Calculated properties

compound	symmetry	case	method	remark	result
trigonal Mg2Al2S5	P-3m1, trigonal	Tm_Mg, in the growth that favours it most	r2SCAN+rVV10 with HSE06 band edges	-	defect formation energy with EF halfway between the VBM and CBM -0.59 eV
NiCoCr4S8	F-43m	(100) surface, ending in Ni over Cr2S4 and, on the other side, ending in Cr2S4 over Co, Cr2S4 and Ni	r2SCAN	-	mean surface energy γ 0.78 J m⁻²; mean direction-averaged surface stress (tensile positive) 0.1 N/m
CrB-type calcium monosilicide(001) surface	-	top layer CaSi, then CaSi	r2SCAN	-	Ca surface-atom displacement along the outward normal, referenced to the slab center 0.24 Å; Si surface-atom displacement along the outward normal, referenced to the slab center 0.07 Å
frohbergite (iron ditelluride)	-	Br_Te	r2SCAN with HSE06 band edges	-	E_ZPL (electron capture, initial charge +1) 0.76 eV; relaxation energy for electron capture in charge state +1 0.11 eV; mean phonon energy ħω for electron capture at q = +1 26 meV; Huang–Rhys factor (lower bound) for electron capture in the +1 charge state 4.2; configuration-coordinate crossing-point barrier for electron capture by the +1 charge state 0.95 eV; Eem (radiative e⁻ capture, initial charge +1) 0.65 eV
Rb4Th2(P2Se6)3	P-1	Th vacancy, site 2i at 0.19 0.78 0.28, in the growth that favours it most	r2SCAN+rVV10 with HSE06 band edges	further charges may be stable	defect formation energy with EF halfway between the VBM and CBM 0.89 eV
hexagonal La3PdAl3Ge2(0001) surface	P-62m, hexagonal	top layer La3Pd, then Al3Ge2 and, on the other side, top layer Al3Ge2, then La3Pd	r2SCAN	-	mean surface energy γ 1.53 J m⁻²; mean direction-averaged surface stress (tensile positive) 2.0 N/m
cubic barium stannate	-	Ba–Sn exchange defect, charge: 0	r2SCAN	-	defect formation energy E_form of a closely spaced antisite pair 7.17 eV
B20 RuGe(100) surface	P213, cubic	top layer Ru, then Ge	r2SCAN	-	Ru surface-atom displacement along the outward normal, referenced to the slab center -0.29 Å
rutile germanium dioxide	P42/mnm, tetragonal	F_O–N_O	PBE0	F_O–N_O(+6) may not be converged; F_O–N_O(+4) may not be converged; the host may rearrange around F_O–N_O(+6)	transition level ε(4+/6+) measured from the VBM 0.43 eV
triclinic NaMo6Cl13(01-1) surface	P-1, triclinic	top layer Na (out of NaCl), then Cl (out of NaCl) and Cl	r2SCAN+U+rVV10	-	Na surface-atom displacement along the outward normal, referenced to the slab center -0.91 Å
wurtzite ZnO	P63mc	interstitial N	r2SCAN with HSE06 band edges	further charges may be stable	no. of unpaired e⁻ (charge +3) 0.00; no. of unpaired e⁻ (charge +1) 2; no. of unpaired e⁻ (charge 0) 1
orthorhombic sodium triniobate (NaNb3O8)	Ibam, orthorhombic	(101) facet, top layer a half layer of O, then O	r2SCAN	-	calculated band gap energy at the crystal face 2.54 eV